{"formula": "Ni5S8", "sg": "C2/m", "xc": "PBE", "lattice constant a [Å]": 10.12, "lattice constant b [Å]": 6.780, "lattice constant c [Å]": 7.669, "density [g/cm³]": 4.521, "mean distance to the nearest neighbour [Å]": 2.266, "β of the conventional cell [°]": 129.9}
{"formula": "Cr2Co4Ta2Si7", "sg": "I4/mmm", "xc": "PBE", "lattice constant a [Å]": 12.35, "lattice constant c [Å]": 4.916}